## the aqueous cleavage of the B-N bond of B(NH2)2-NHB(NH2)2 (a cluster model of boron nitride) by acid hydrolysis with H3O⁺, 3 further explicit waters, etchant at 1 mol/L, associative path
ωB97M-V/SMD//B3LYP-D4 results
remark: this method missed its lab check
relative electronic energy of intermediate 3 (adduct, separated reactants as zero): -149.8 kJ mol⁻¹
ΔE$_{elec}$(separated reactants → TS4, H transfer): -99.5 kJ mol⁻¹
IM4 adduct electronic energy relative to the sum of the isolated reactant energies: -105.8 kJ mol⁻¹
electronic energy of transition state 5 (H transfer) vs. separated reactants: -104.6 kJ mol⁻¹
electronic energy of the fifth intermediate (adduct) relative to the separated reactants: -129.3 kJ mol⁻¹
ΔE(TS6) relative to separated reactants, B-N bond cleavage: -92.1 kJ mol⁻¹

## the aqueous cleavage of the Si-O bond of SiF3-OHf(OH)3 (a cluster model of a silicate of Hf) by HF with H3O⁺, 3 further explicit waters, etchant at 1 mol/L, its parts already together, associative path
ωB97M-V/SMD//B3LYP-D4 results
remark: this method missed its lab check; includes the metal's uptake of water; the metal may hold too few waters; forms with a further bridge, which can be much lower, were left out
relative electronic energy of intermediate 3 (adduct, separated reactants as zero): -182.1 kJ mol⁻¹
electronic energy of the fourth transition state relative to the separated reactants (Si-O breaks and H transfer): -148.4 kJ/mol
electronic energy of the exit-channel complex relative to the separated-reactant asymptote: -169.6 kJ mol⁻¹

## the aqueous cleavage of the Si-N bond of SiF3-NHSiF3 (a cluster model of silicon nitride) by water, 3 further explicit waters, in pure water, associative path
ωB97M-V/SMD//B3LYP-D4 results
remark: this method missed its lab check
relative electronic energy of intermediate 3 (adduct, separated reactants as zero): -61.7 kJ mol⁻¹
electronic energy of TS4 (Si–N bond cleavage) relative to the separated reactants: -53.6 kJ mol⁻¹
electronic energy of the exit-channel complex relative to the separated-reactant asymptote: -84.8 kJ mol⁻¹

## HF$_2$⁻ attack on a TaO(OH)$_2$-OTaO(OH)$_2$ cluster representing Ta$_2$O$_5$ with Ta–O bond rupture in aqueous medium, 6 further explicit waters, etchant at 1 mol/L, a path on which the metal first binds the new group
ωB97M-V/SMD//B3LYP-D4 results
remark: this method missed its lab check; includes the metal's uptake of water; the metal may hold too few waters; forms with a further bridge, which can be much lower, were left out
E$_{rel}$(Int3) vs. separated reactants, bond unbroken, new non-aqua group on the metal: -216.1 kJ mol⁻¹
electronic energy of the exit-channel complex relative to the separated-reactant asymptote: -209.9 kJ mol⁻¹

## Si–O bond cleavage in SiF$_3$-OSi(OH)$_3$ (a cluster model of SiO$_2$) by H$_3$PO$_4$ in aqueous solution, 2 further explicit waters, etchant at 1 mol/L, associative path
ωB97M-V/SMD//B3LYP-D4 results
remark: this method missed its lab check
relative electronic energy of intermediate 3 (adduct, separated reactants as zero): -26.9 kJ mol⁻¹
electronic energy of the exit-channel complex relative to the separated-reactant asymptote: -46.1 kJ mol⁻¹

## aqueous-phase reaction of HF, aided by H$_3$O⁺, with the silicon nitride model compound SiF$_3$-NHSi(NH$_2$)$_3$ to break the Si–N bond, 3 further explicit waters, etchant at 1 mol/L, its parts already together, associative path
ωB97M-V/SMD//B3LYP-D4 results
remark: this method missed its lab check
relative electronic energy of intermediate 3 (adduct, separated reactants as zero): -177.8 kJ mol⁻¹
ΔE$_{elec}$(separated reactants → TS4, H transfer): -168.0 kJ mol⁻¹
IM4 adduct electronic energy relative to the sum of the isolated reactant energies: -172.8 kJ mol⁻¹
ΔE$_{el}$(TS5, Si–N cleavage) vs. separated reactants: -157.4 kJ mol⁻¹
electronic energy of the exit-channel complex relative to the separated-reactant asymptote: -181.4 kJ mol⁻¹

## HO$_2$⁻-induced Ta–O scission in TaO(OH)$_2$-OTaO(OH)$_2$ (a cluster mimicking Ta$_2$O$_5$) in aqueous medium via a pathway that preserves the reagent's O–O bond, 3 further explicit waters, etchant at 1 mol/L, a path on which the metal first binds the new group
ωB97M-V/SMD//B3LYP-D4 results
remark: this method missed its lab check; includes the metal's uptake of water; the metal may hold too few waters; forms with a further bridge, which can be much lower, were left out
E$_{rel}$(Int3) vs. separated reactants, bond unbroken, new non-aqua group on the metal: -257.4 kJ mol⁻¹
electronic energy of transition state 4 (2 H transfers) vs. separated reactants: -180.2 kJ mol⁻¹
electronic energy of the fourth intermediate relative to the separated reactants (with the bond whole and a new group other than water on the metal): -241.6 kJ/mol
electronic energy of the exit-channel complex relative to the separated-reactant asymptote: -206.4 kJ mol⁻¹

## F⁻-induced Si–N bond scission in the SiCN model cluster Si(OH)$_3$-N(CH$_3$)SiH$_3$ in water, 3 further explicit waters, etchant at 1 mol/L, associative path
ωB97M-V/SMD//B3LYP-D4 results
remark: this method missed its lab check
relative electronic energy of intermediate 3 (adduct, separated reactants as zero): -44.3 kJ mol⁻¹
electronic energy of TS4 (Si–N bond cleavage) relative to the separated reactants: -40.0 kJ mol⁻¹
electronic energy of the exit-channel complex relative to the separated-reactant asymptote: -78.2 kJ mol⁻¹

## Si–O bond cleavage in Si(OH)F$_2$-OSiH$_3$ (a cluster model of SiO$_2$) by HF in aqueous solution, 1 further explicit water, etchant at 1 mol/L, associative path
ωB97M-V/SMD//B3LYP-D4 results
remark: this method missed its lab check
relative electronic energy of intermediate 3 (adduct, separated reactants as zero): -27.6 kJ mol⁻¹
electronic energy of the exit-channel complex relative to the separated-reactant asymptote: -25.8 kJ mol⁻¹

## hydrolysis of the Si–O bond in SiF$_3$-OZr(OH)$_3$ (zirconium silicate cluster model) by water in aqueous solution, 3 further explicit waters, in pure water, associative path
ωB97M-V/SMD//B3LYP-D4 results
remark: this method missed its lab check; includes the metal's uptake of water; the metal may hold too few waters; forms with a further bridge, which can be much lower, were left out
relative electronic energy of intermediate 3 (adduct, separated reactants as zero): -98.8 kJ mol⁻¹
ΔE$_{elec}$(separated reactants → TS4, H transfer): -87.6 kJ mol⁻¹
IM4 adduct electronic energy relative to the sum of the isolated reactant energies: -89.0 kJ mol⁻¹
ΔE$_{el}$(TS5, Si–O cleavage) vs. separated reactants: -72.1 kJ mol⁻¹
electronic energy of the exit-channel complex relative to the separated-reactant asymptote: -114.0 kJ mol⁻¹